Computed values

single H atom adsorbed on the bare ($\bar{1}$11) surface of monoclinic ZrO$_2$ | transition-state theory on rev-vdW-DF2 with r2SCAN+rVV10's prefactor (remark: the same calculation in r2SCAN+rVV10 missed its lab check on barriers; it may desorb before it hops; the saddle lies beneath the surface) | adatom hop rate per path along the second-easiest diffusion direction at 25 °C: 1.8e-18 s⁻¹ | adatom hop rate per path along the second-easiest diffusion direction at 100 °C: 2.7e-12 s⁻¹ | adatom hop rate per path along the second-easiest diffusion direction at 250 °C: 3e-05 s⁻¹ | adatom hop rate per path along the second-easiest diffusion direction at 400 °C: 0.23 s⁻¹
lone molybdenum adatom on a pseudomorphic Ru monolayer film on W(110) | RPBE (remark: the same calculation in r2SCAN+rVV10 missed its lab check on metal adatoms; the clean slab's structure differs between functionals; the added element's arrangement is assumed) | energy of adsorption from the free atom (negative for stable adsorption): -4.639 eV
hexagonal lanthanum(III) oxide [#164], native O interstitial neighboring substitutional Zr on the La site, charge 0, spin 1/2, about Cs symmetry, nucleus: La with 7 O at 2.33 to 2.91 Å, 5.29 Å from the atom with the most spin | DD-PBE0 on HSE06 geometries (remark: this charge is never the stable one) | local spin population from Voronoi analysis: 0.000 electrons
wurtzite Al$_{0.67}$Sc$_{0.33}$N(0001) film sandwiched between Ti-terminated TiN(111) electrodes under short-circuit conditions, 8 cation planes thick, ordered alloy with zigzag chains of the rarer cation, rock-salt TiN strained to fit the film, abrupt single-domain model, with Mo in place of the metal of the electrode's first plane at its top interface | LDA on r2SCAN+rVV10 geometries (remark: not checked against measurements; the electrode is strained by up to 5.6%; an electrode reconstructed; such voltages were far off in lab checks, mostly with the wrong sign) | built-in bias from the top-minus-bottom electron barrier difference at zero electric displacement: 0.07 V
substitutional fluorine impurity (F_O) in low-density (5.53 g cm⁻³) amorphous InGaZnO$_4$, where the host O had bonds of 1.81 Å to Ga, 1.92 Å to Zn and 2.13 Å to In | r2SCAN meta-GGA (remark: a learned potential made the glass; not checked against measurements; one site in one model) | Fermi level, counted upwards from the conduction band minimum, at which the ion takes two electrons and parts into a neutral O vacancy and a distant ion (charge +1): 0.32 eV
a-GaZnO (Ga:Zn = 1:1), O atom (neighbours Ga at 1.84 Å (which has 4 O), Ga at 1.92 Å (5 O), Zn at 1.97 Å (4 O)), pristine, quenched model 6, 1 eV broadening, energies calibrated against the measured ZnO peak | r2SCAN with half a core hole (remark: not checked against measurements; a learned potential made the glass) | O K-edge absorption cross section at the 1st of 3 peaks: 1.19 Mb | maximum cross-section σ$_{max}$ of O K-edge absorption peak 2 of 3: 1.21 Mb | O K-edge XANES peak cross-section (peak 3 of 3): 0.54 Mb
cubic MgZn$_7$Se$_8$ (magnesium zinc selenide) [#216], substitutional Ru on the Zn site, ordered compound, not a random alloy, Wyckoff site 4b, 4 × Se at d$_{avg}$ = 2.47 Å | HSE06 hybrid DFT | d$_{NN}$(Ru–Se) at q = -1: 2.52 Å | Δr(Ru) from the lattice site, q = -1: 0.01 Å
amorphous La2Si2O7, one H2O molecule, at one cell's bottleneck, in a ring of 2 La, 4 Si and 6 O atoms, centred 1.7 Å from the nearest atom of the undisturbed glass, closest contact H to O 1.52 Å | transition-state theory on r2SCAN+rVV10 (remark: not checked against measurements; a learned potential made the glass; for the intact gas, which may also react with the glass; a lower path may be missing; uncertain by an order of magnitude or more; a real film may be far more permeable) | log10 of that cell's dilute-gas permeability in mol/(m s Pa) at 200 °C: -26.6 | log10 of that cell's dilute-gas permeability in mol/(m s Pa) at 400 °C: -23.5 | log10 of that cell's dilute-gas permeability in mol/(m s Pa) at 900 °C: -20.2
bare α-Al2O3(0001), ordered monolayer of the thiol C7H8S (R-SH → RS* + H*, R = benzyl, H* on a surface anion) | r2SCAN+rVV10 on rev-vdW-DF2 geometries (remark: not checked against measurements; a small difference, which magnifies errors) | reaction energy ΔE$_r$ per molecule inserted into the monolayer (from 2.56 to 3.41 molecules/nm², negative if downhill): -1.3 eV | reaction energy ΔE$_r$ per molecule inserted into the monolayer (from 3.41 to 5.11 molecules/nm², negative if downhill): -1.4 eV
Si-O bond-breaking step in wet etching of Al silicate by aqueous HF$_2$⁻ (cluster model SiF$_3$-OAl(OH)$_2$(H$_2$O)), microsolvated by 3 extra waters, 1 mol/L etchant, associative route | r2SCAN-D4/SMD//B3LYP-D4 (remark: this method missed its lab check; includes the metal's uptake of water; the metal may hold too few waters; forms with a further bridge, which can be much lower, were left out) | Gibbs free energy of association of the separated reactants into the reactant complex at 25 °C: -30.0 kJ mol⁻¹ | first transition-state free energy referenced to the reactants at infinite separation (silicon–fluorine bond formation, 25 °C): -15.0 kJ mol⁻¹ | G$_{rel}$ of the 1st intermediate (adduct, T = 25 °C, referenced to separated reactants): -40.4 kJ mol⁻¹ | free energy of intermediate 2 (an adduct) with respect to the isolated reactants at 25 °C: -35.6 kJ mol⁻¹ | ΔG of TS3 vs. separated reactants (Si-F bond forming, 2 H transfers, 25 °C): -14.5 kJ mol⁻¹ | Gibbs free energy change for forming the third intermediate (adduct) from the isolated reactants at 25 °C: -63.6 kJ mol⁻¹
gas-phase dissociative electron attachment e⁻ + SnCl3(hfac) → SnCl3⁻ + hfac, hfac: hexafluoroacetylacetonato | ωB97M-V//ωB97X-D3(BJ) (remark: not checked against measurements) | thermochemical threshold at 0 K: -1.06 eV
transition state of the gas-phase protolysis Ti(N(CH3)2)4 + H2O2 → Ti(N(CH3)2)3(OOH) + HN(CH3)2, reaction path with 2S+1 = 1 | ωB97X-D3(BJ) | absolute value of the imaginary frequency: 669 cm⁻¹ | Σq_Hirshfeld (atoms of reactant 1): 0.13 e
polar orthorhombic (Pca21) ZrO2 with La on 6.25% of the cation sites and Ta on 6.25% of the cation sites, (001) film at 0% biaxial strain, one quasi-random Zr28La2Ta2O64 cell, uniform polarization reversal with oxygen crossing the cation planes, through Pbcm | r2SCAN meta-GGA (remark: not checked against measurements) | ferroelectric switching barrier: 136.6 meV per formula unit | energy difference between the reversed and initial states at fixed dopant positions: -0.4 meV per formula unit | P$_{sp}$ (half the switching charge along c): 69.5 μC cm⁻²
the second transition state in the aqueous cleavage of the Si-O bond of SiF3-OSi(OH)3 (a cluster model of SiO2) by H3PO4, 1 further explicit water, etchant at 1 mol/L, associative path; at this point: Si-O forms | B3LYP-D4/C-PCM | Si–O(leaving group) distance: 1.677 Å | absolute value of the imaginary frequency: 52 cm⁻¹ | interatomic distance r(Si-O) for the developing bond: 2.441 Å | angle between the forming bond and the leaving-group bond: 81 deg
orthorhombic nickel monosilicide [#62], randomly placed Co atoms on Ni sites, concentration 6% on the nickel sublattice, 3.1 per 100 sites overall | r2SCAN on PBEsol geometries | rough proportion of the projected density of states (PDOS) at the Fermi energy due to nickel: 74 % | rough proportion of the projected density of states (PDOS) at the Fermi energy due to silicon: 18 % | rough proportion of the projected density of states (PDOS) at the Fermi energy due to cobalt: 8 %
diffusion of Ag along the (11$\bar{2}$2)[1$\bar{1}$00] symmetric tilt GB in hcp Ru | RPBE (remark: the same calculation in r2SCAN missed its lab check) | activation enthalpy of diffusion in the [1$\bar{1}$00] direction, including any defect formation enthalpy: 3.77 eV | activation enthalpy of diffusion in the [11$\bar{2}$$\bar{3}$] direction, including any defect formation enthalpy: 3.29 eV | minimum activation energy over directions, referenced to bulk diffusion: -1.16 eV | segregation-corrected activation energy difference, Q$_{gb}$ + E$_{seg}$ − Q$_{bulk}$ (easiest direction): -1.61 eV
CpRh(COD)* -> CpRh(cyclo[CH$_2$CH$_2$CHCHCH$_2$CHCHCH])* + H* on rhodium(100), cod: 1,5-cyclooctadiene | optB88-vdW//rev-vdW-DF2 (remark: this method puts whole depositions too far uphill; an adsorbate's ring lies on the surface, and has nearly left its metal) | reaction energy with each species adsorbed separately: -1.56 eV
stack of two WSSe monolayers with opposing dipoles (Se-W-S/S-W-Se) in the AbA BcB arrangement, at 8 GPa vertical pressure, sites listed from the bottom up, capitals for anions | rev-vdW-DF2 (remark: not checked against measurements) | E$_v$ vs. top-surface vacuum level: -4.381 eV | vacuum-aligned CBM (top-side vacuum reference): -3.775 eV
fluorinated bixbyite Y2O3(111), with 3.1 F per nm², reaction Y* + 3 F* + 3 Ga(NMe2)3(g) → Y vacancy + Y(NMe2)3(g) + 3 GaF(NMe2)2(g) at a top Y atom (originally bonded to 3 O and 3 F), 1.94 nm² cell | r2SCAN+rVV10 (remark: this method missed its lab check on which materials etch) | ΔE$_{overall}$ per atom removed: 10.90 eV
rearranged form of amorphous Si3N4 with NH2 and NH, one impact of a neutral 5 eV H atom, incident along the normal, aimed at a point 0.1 Å from the highest Si atom, on a line that passes 0.60 Å from H 0.7 Å above the top and 0.66 Å from N at the top, slab at 0 K | r2SCAN molecular dynamics (remark: not checked against measurements; a longer run might end differently; one trajectory, not a mean; a learned potential made the glass) | relaxed depth of the retained H under the host's uppermost atom, negative when above: -0.2 Å | number of original slab bonds still broken between the remaining atoms after relaxation: 0.00 | number of bonds created between the surviving slab atoms after relaxation: 0.00
amorphous In-Ga-Zn-O (In:Ga:Zn = 3:1:1), O atom (bonded to 4 In; 3.49 Å from the defect) at an O vacancy with one H 2.8 Å away (charge -1; as H on metal; the missing O was bonded to 3 In and 1 Ga; the metals nearest to the vacant site are Ga at 1.4 Å, In at 2.0 Å, In at 2.5 Å, In at 3.6 Å and Ga at 3.9 Å) | r2SCAN meta-GGA (remark: not checked against measurements; a learned potential made the glass; metals trap two of the electrons, and in HSE06 such forms are almost never as stable as charge +1; without the cell's charged background, about 0.2 eV higher per unit of positive charge; with the core hole its sign may differ) | O 1s binding energy shift without final-state effects, relative to the O average in the defect-free film: -0.46 eV | initial-state contribution to the O 1s binding energy shift, referenced to the same atom with no defect present: 0.03 eV
gas-phase oxidative addition of HF to RhCl(CO) to form RhHClF(CO) | transition-state theory with Eckart tunneling on ωB97M-V//ωB97X-D3(BJ) (remark: this method missed its lab check on rates; needs a change of spin, so may be far slower; another path, which needs no crossing of spins, may set the rate; may be far slower at low pressure) | common logarithm of the limiting high-pressure second-order rate constant in cm³/(molecule·s) at 100 °C via the singlet pathway: -21.1 | common logarithm of the limiting high-pressure second-order rate constant in cm³/(molecule·s) at 200 °C via the singlet pathway: -19.2 | common logarithm of the limiting high-pressure second-order rate constant in cm³/(molecule·s) at 300 °C via the singlet pathway: -18.0 | common logarithm of the limiting high-pressure second-order rate constant in cm³/(molecule·s) at 400 °C via the singlet pathway: -17.1
a-InGaO (In:Ga = 2:1), Ga atom (bonded to 4 O; 3.59 Å from the defect) at interstitial H (charge -1; as a hydroxyl; nearest metals Ga at 2.5 Å, In at 2.5 Å, In at 2.9 Å, In at 2.9 Å and Ga at 2.9 Å) | HSE06 on r2SCAN geometries (remark: such values missed their lab check; a learned potential made the glass; metals trap two of the electrons, and in HSE06 such forms are almost never as stable as charge +1; includes a lasting rearrangement of the glass; the sign means little, as η is near 1) | C_Q (e²qQ/h) of ⁷¹Ga: 18.0 MHz
cubic magnesia [#225], O vacancy neighboring substitutional B on the Mg site, charge 0, spin 1/2, about Cs symmetry, nucleus: O with 6 Mg at 2.09 to 2.18 Å, 4.55 Å from the atom with the most spin, mean of 2 alike | HSE06 hybrid DFT | isotropic hyperfine interaction with the oxygen-17 nucleus: -15.3 MHz | anisotropic ¹⁷O hyperfine coupling constant b (A∥ = a + 2b): -1.51 MHz | ¹⁷O quadrupole coupling constant: -0.52 MHz | electric field gradient asymmetry parameter: 0.48 | local spin population from Voronoi analysis: 0.012 electrons | s-projected spin magnetization within the atom's PAW sphere: 0.002 electrons
ZrO$_2$ in the polar orthorhombic phase (space group Pca2_1, No. 29) with uncompensated V_O on 3.12% of O sites, (111) film at 0% biaxial strain, Zr32O62 cell, lowest unconstrained path found for polarization reversal in 32 formula units | r2SCAN+rVV10 (remark: not checked against measurements; a path that begins at a vacancy wasn't tried) | ferroelectric switching barrier: 43.2 meV per formula unit
outward diffusion of P at the Si-terminated TaSi2(10-12) surface, 1.0 P atoms/nm², from its most stable site up to 2.15 Å deep to that on the surface | r2SCAN+rVV10 on rescaled rev-vdW-DF2 geometries (remark: not checked against measurements; a host atom moved far off its site; metastable, as a structure with a displaced host atom lies over 1 eV lower) | overall barrier height excluding zero-point energy: 0.36 eV
amorphous In-Ga-Zn-O (In:Ga:Zn = 1:3:2), O atom (neighbours Ga at 1.93 Å (which has 4 O), Zn at 2.02 Å (4 O), Zn at 2.02 Å (4 O), In at 2.11 Å (4 O); 3.98 Å from the defect) at an O vacancy (charge 0; the missing O was bonded to 1 In, 2 Ga and 1 Zn; nearest metals In at 1.6 Å, Ga at 2.0 Å, Zn at 2.1 Å, Ga at 2.2 Å and Zn at 3.6 Å) | LAK ΔSCF on r2SCAN geometries (remark: not checked against measurements; a learned potential made the glass) | O 1s chemical shift in binding energy, referenced to the average of all O sites in the defect-free film: 0.24 eV
Ni(CH3CH(CH3)NC(CH3)NC(CH3)CH3)(iPr-amd) adsorbed on Al-terminated Ni2Al3(10-11), iPr-amd: N,N'-diisopropylacetamidinate | rev-vdW-DF2 (remark: some starts fell apart, so it may be short-lived) | Bader charge on the adsorbate (net): -3.73 e | ΔWF on adsorption, 1.93 nm² per adsorbate: -0.87 eV | highest adsorbate normal-mode frequency (harmonic approximation): 3078 cm⁻¹
MoSi$_2$(110) surface step SiBr$_2$I$_2$(a) → SiBrI$_2$(a) + Br(a) (tetragonal phase, Mo/Si-terminated) | rev-vdW-DF2 (remark: the barrier may be too low, as DFT didn't follow the whole path) | length of the breaking Br-Si bond in the transition state: 3.63 Å | TS imaginary mode frequency with a frozen slab (absolute value): 28 cm⁻¹ | Bader charge on the adsorbate in the transition state (net): -0.80 e | E$_{ZPE}$(TS) − E$_{ZPE}$(IS): 0.00 eV
molybdenum [#229], ordered alloy with Li on 1 of 16 Mo sites, neutral Mo$_{15}$Li supercell, space group Pm-3m, uniaxial tension along [100], transverse stresses relaxed | RPBE | true stress σ at a tensile strain of 1%: 3.09 GPa | true stress σ at a tensile strain of 2.5%: 7.36 GPa | true stress σ at a tensile strain of 5%: 13.4 GPa | true stress σ at a tensile strain of 7.5%: 18.2 GPa | true stress σ at a tensile strain of 10%: 21.8 GPa | true stress σ at a tensile strain of 12.5%: 23.6 GPa
slab model of the orthorhombic Pca21 Hf$_{0.5}$Zr$_{0.5}$O$_2$ (010) surface (free-standing, 6 cation layers), polar axis c, Hf and Zr in alternate planes, 2×1 cell, bare, doped with 2 Gd for Hf and 1 O vacancy per 53 Å² cell, dopants in the outermost cation layer | r2SCAN on r2SCAN+rVV10 geometries (remark: the same calculation in r2SCAN+rVV10 missed its lab check; the doped film is only metastable with the dopants in the middle; includes a rearrangement of a face with the dopants in the middle) | dopant segregation energy relative to the middle of the slab (negative = favorable): 0.066 eV per Gd
HfSe$_2$/In$_2$S$_3$ heterobilayer with polar α-In$_2$Se$_3$-type In$_2$S$_3$, cells: 1×1 on 1×1, strained to fit: polar layer, polar-layer dipole: away from HfSe$_2$, contact side: sixfold (CN = 6) | HSE06-D3(BJ) on r2SCAN+rVV10 geometries (remark: not checked against measurements) | out-of-plane electrostatic potential difference Δφ, vacuum above minus below: -1.692 V